First-principles data

With r²SCAN, we obtain for L12 Ag3In(110) (terminated by a half-occupied layer of Ag over AgIn) a perpendicular relaxation of the outermost silver atoms away from the slab's central plane of -0.31 Å.
With r²SCAN, we obtain for Sc4AsS2(130) (Cmcm, No. 63) (terminated by ScAs over 2 Sc) a perpendicular relaxation of the outermost arsenic atoms away from the slab's central plane of 0.06 Å and a perpendicular relaxation of the outermost scandium atoms away from the slab's central plane of -0.24 Å.
Calculations on Ca2Cu2Al3(001) (C2/m, No. 12) (terminated by a half-occupied layer of Al over Cu) with r²SCAN yield a perpendicular relaxation of the outermost aluminum atoms away from the slab's central plane of -0.16 Å.
Calculations on GaRhO3(01-12) (R-3, No. 148) (terminated by 2 O over Ga) with r²SCAN yield a perpendicular relaxation of the outermost oxygen atoms away from the slab's central plane of -0.04 Å.
Calculations on Co2Ni(100) (Cmcm, No. 63) (terminated by a half-occupied layer of Ni over Co) with r²SCAN yield a perpendicular relaxation of the outermost nickel atoms away from the slab's central plane of -0.09 Å.
With r²SCAN, we obtain for Ir3Si2(0001) (P-3m1, No. 164) (terminated by Ir over Si) a perpendicular relaxation of the outermost iridium atoms away from the slab's central plane of -0.19 Å.
Calculations on the (011) surface of PBr7 (Pnma) (ending in Br over 2 Br) with r2SCAN+rVV10 yield a perpendicular relaxation of the outermost bromine atoms away from the slab's central plane of -0.37 Å.
With r2SCAN+rVV10, we obtain for C5H10N7NaO2(101) (P-1, No. 2) (terminated by H2O over N) a perpendicular relaxation of the outermost oxygen atoms away from the slab's central plane of -0.43 Å.
With r2SCAN+rVV10, we obtain for the (11-20) face of AcCl3 (actinium chloride) (P63/m, No. 176) (terminated by Cl over Cl) a perpendicular relaxation of the outermost chlorine atoms away from the slab's central plane of -0.08 Å.
With r²SCAN, we obtain for Cs3TbF6(100) (Fm-3m, No. 225) (terminated by a half-occupied layer of Cs over F) a perpendicular relaxation of the outermost cesium atoms away from the slab's central plane of -0.82 Å.
Calculations on BaPt2Ga2(100) (P21/c, No. 14) (terminated by Ga over Pt and Ba) with r²SCAN yield a perpendicular relaxation of the outermost gallium atoms away from the slab's central plane of 0.11 Å.
Calculations on the (107) surface of Ce3Rh4Si4 (Immm) (ending in Rh over Rh and Si) with r²SCAN yield a perpendicular relaxation of the outermost rhodium atoms away from the slab's central plane of -0.24 Å.
With r²SCAN, we obtain for Ca2Zn3Ga4Ge(112) (P-4m2, No. 115) (terminated by ZnGa over Ca2ZnGa2Ge) a perpendicular relaxation of the outermost gallium atoms away from the slab's central plane of -0.10 Å and a perpendicular relaxation of the outermost zinc atoms away from the slab's central plane of -0.21 Å.
With r2SCAN+rVV10, we obtain for NaPrTe2(210) (Fd-3m, No. 227) (terminated by Pr0.5Te0.5 (out of NaPrTe2) over NaPr0.5Te1.5 (out of NaPrTe2) and NaPrTe2) a perpendicular relaxation of the outermost tellurium atoms away from the slab's central plane of 0.10 Å and a perpendicular relaxation of the outermost praseodymium atoms away from the slab's central plane of -0.17 Å.
Calculations on the (010) surface of NbNi3 (Pmmn) (ending in half a plane of Ni over NbNi) with r²SCAN yield a perpendicular relaxation of the outermost nickel atoms away from the slab's central plane of -0.22 Å.
With r2SCAN+rVV10, we obtain for Pb2PdBr6(111) (P21/c, No. 14) (terminated by Br over Br and Br) a perpendicular relaxation of the outermost bromine atoms away from the slab's central plane of 0.00 Å.